{"compound": "CoF5In", "space_group": "C2/c, no. 15", "method": "r2SCAN+U", "shear modulus [GPa]": 35.7, "Young's modulus of elasticity [GPa]": 95.7, "ν": 0.34, "ρ_calc [g/cm^3]": 4.68, "bulk modulus under hydrostatic loading [GPa]": 98.0, "universal anisotropic index": 3.4}
{"compound": "Ag3La2Zn", "space_group": "Cm, no. 8", "method": "r2SCAN", "shear modulus [GPa]": 17.1, "Young's modulus of elasticity [GPa]": 46.7, "ν": 0.37, "ρ_calc [g/cm^3]": 7.74, "bulk modulus under hydrostatic loading [GPa]": 55.8, "universal anisotropic index": 0.27}
{"compound": "Mg2NSb", "space_group": "P6_3/mmc, no. 194", "method": "r2SCAN", "shear modulus [GPa]": 39.0, "Young's modulus of elasticity [GPa]": 101, "ν": 0.29, "ρ_calc [g/cm^3]": 4.59, "bulk modulus under hydrostatic loading [GPa]": 78.1, "universal anisotropic index": 4.0}
{"compound": "HfSi2Zr", "space_group": "Pmc2_1, no. 26", "method": "r2SCAN", "shear modulus [GPa]": 101, "Young's modulus of elasticity [GPa]": 249, "ν": 0.23, "ρ_calc [g/cm^3]": 7.82, "bulk modulus under hydrostatic loading [GPa]": 154, "universal anisotropic index": 0.35}
{"compound": "MnSb3", "space_group": "Im-3, no. 204", "method": "r2SCAN+rVV10", "shear modulus [GPa]": 30.5, "Young's modulus of elasticity [GPa]": 73.6, "ν": 0.21, "ρ_calc [g/cm^3]": 6.41, "bulk modulus under hydrostatic loading [GPa]": 41.7, "universal anisotropic index": 0.19}
{"compound": "Mn2CrTi3(PO4)6", "space_group": "R3", "method": "r2SCAN+U", "shear modulus [GPa]": 63.5, "Young's modulus of elasticity [GPa]": 165, "ν": 0.30, "ρ_calc [g/cm^3]": 3.27, "bulk modulus under hydrostatic loading [GPa]": 137, "universal anisotropic index": 0.05}
{"compound": "CdS", "space_group": "P6_3mc, no. 186", "method": "r2SCAN+rVV10", "shear modulus [GPa]": 16.0, "Young's modulus of elasticity [GPa]": 44.4, "ν": 0.38, "ρ_calc [g/cm^3]": 4.79, "bulk modulus under hydrostatic loading [GPa]": 63.0, "universal anisotropic index": 0.22, "observed": "CdS (hexagonal, P63mc): shear modulus = 15 GPa (293 K, polycrystal average from single-crystal data), Young's modulus = 42 GPa (polycrystal, 293 K), Poisson's ratio = 0.38 (polycrystal, 293 K), density = 4.82 g/cm³ (298 K), bulk modulus = 59 GPa (293 K, polycrystal average from single-crystal data)"}
{"compound": "Ca2Ir3Si5", "space_group": "C2/c", "method": "r2SCAN", "shear modulus [GPa]": 79.6, "Young's modulus of elasticity [GPa]": 203, "ν": 0.28, "ρ_calc [g/cm^3]": 8.01, "bulk modulus under hydrostatic loading [GPa]": 152, "universal anisotropic index": 0.15}
{"compound": "Ir2Ta5V", "space_group": "P-4m2, no. 115", "method": "r2SCAN", "shear modulus [GPa]": 133, "Young's modulus of elasticity [GPa]": 341, "ν": 0.28, "ρ_calc [g/cm^3]": 16.9, "bulk modulus under hydrostatic loading [GPa]": 257, "universal anisotropic index": 0.46}
{"compound": "FeGe2Ti2", "space_group": "P4/mbm, no. 127", "method": "r2SCAN", "shear modulus [GPa]": 88.1, "Young's modulus of elasticity [GPa]": 219, "ν": 0.24, "ρ_calc [g/cm^3]": 6.56, "bulk modulus under hydrostatic loading [GPa]": 140, "universal anisotropic index": 0.54}
{"compound": "Ba2Bi2Mn2O", "space_group": "P6_3/mmc, no. 194", "method": "r2SCAN+rVV10", "shear modulus [GPa]": 27.2, "Young's modulus of elasticity [GPa]": 67.9, "ν": 0.25, "ρ_calc [g/cm^3]": 6.85, "bulk modulus under hydrostatic loading [GPa]": 44.4, "universal anisotropic index": 0.24}
{"compound": "Sr3Cd8Ge4", "space_group": "I4/mmm", "method": "r2SCAN", "shear modulus [GPa]": 31.5, "Young's modulus of elasticity [GPa]": 78.8, "ν": 0.25, "ρ_calc [g/cm^3]": 6.58, "bulk modulus under hydrostatic loading [GPa]": 52.7, "universal anisotropic index": 0.12}